DFT results

Crystal, Case, Method, Remark, "In-plane stress along the cell's 5.01 Å edge (of the equally strained bulk crystal, positive if tensile) [GPa]", "In-plane stress perpendicular to the cell's 5.01 Å edge (of the equally strained bulk crystal, positive if tensile) [GPa]", In-plane shear stress magnitude along the cell's 5.01 Å edge (of the equally strained bulk crystal) [GPa], Surface stress along the cell's 5.01 Å edge (positive if tensile) [N/m], Surface stress perpendicular to the cell's 5.01 Å edge (positive if tensile) [N/m], Magnitude of the shear surface stress along the cell's 5.01 Å edge [N/m]
"freestanding ZrO₂ membrane with (112) faces and 8 cation layers, derived from the tetragonal P42/nmc polymorph", "indexed on a 3.6 × 3.6 × 5.2 Å cell, at -1.5% biaxial strain, bare", r2SCAN+rVV10, not checked against measurements, -7.36, -2.57, 0.04, -1.51, 7.39, 0.04